When non-polar orthorhombic (Pbcn) HfO2 with Ce on 6.25% of the cation sites (clamped to the polar phase's (001) plane at +2% biaxial strain, in its own lowest orientation, one quasi-random Hf30Ce2O64 cell) is calculated with r2SCAN+rVV10, the volume per cation site is 38.09 Å^3 and the average in-plane stress (positive = tensile, negative = compressive) is 11.4 GPa.

We ran r2SCAN+rVV10 on wurtzite GaN alloyed with B at 16.7% of the cation sites ((0001) thin film under -3% biaxial strain, one quasirandom Ga40B8N48 supercell) and found that its volume per cation site is 19.65 Å^3, its c/a ratio is 1.718, its ū (cell-averaged internal parameter) is 0.3720 and its average in-plane stress (positive = tensile, negative = compressive) is -16.7 GPa.

When planar-constrained hexagonal h-GaN with 4.17% of the cations replaced by Yb (zero stress, one Ga46Yb2N48 special quasirandom structure (SQS)) is calculated with r2SCAN+rVV10, the volume per cation site is 22.54 Å^3 and the c/a ratio is 1.411.

When the polar Pca2₁ phase of ZrO2 with 6.25 cat.% Sr and compensating vacancies on 3.12% of O sites ((001) thin film under -2% biaxial strain, one quasirandom Zr30Sr2O62 supercell) is calculated with r2SCAN+rVV10, the volume per cation site is 33.51 Å^3, the d_polar, anion average, referenced to fluorite sites is 0.296 angstrom and the average in-plane stress (positive = tensile, negative = compressive) is -8.5 GPa.